When rearranged NH₂/NH-terminated amorphous Si₃N₄ after adsorption of 1.7 HF/nm² (1.16 nm² cell) is calculated with r²SCAN+rVV10 (remark: a rebuilt layer, which a real surface needn't reach; from a provisional projection; one patch of a glass that a learned potential made), the mean ICOHP of the intact Si–N back bonds before modification, for surface Si bonded to 1 F of the added atoms is -8.30 eV and the mean ICOHP of the intact Si–N back bonds after modification, for surface Si bonded to 1 added F is -8.51 eV.
We ran r²SCAN+rVV10 on initially bare AlN(10-10), after adsorbing 8.6 Cl per nm² (0.93 nm² cell) (remark: a rebuilt layer, which a real surface needn't reach; from a provisional projection) and found that its mean ICOHP of the intact Al–N back bonds before modification, for surface Al bonded to 1 Cl of the added atoms is -6.07 eV and its mean ICOHP of the intact Al–N back bonds after modification, for surface Al bonded to 1 added Cl is -5.48 eV.
When GaN(0001), with NH2 on three in four of the top Ga atoms and NH3 on the rest, after replacing 2.9 NH2 per nm² by F (1.05 nm² cell) is calculated with r²SCAN+rVV10 (remark: from a provisional projection; the polar slab has an unscreened field), the mean ICOHP of the intact Ga–N back bonds before modification, for surface Ga bonded to 1 F of the added atoms is -5.63 eV and the mean ICOHP of the intact Ga–N back bonds after modification, for surface Ga bonded to 1 added F is -5.90 eV.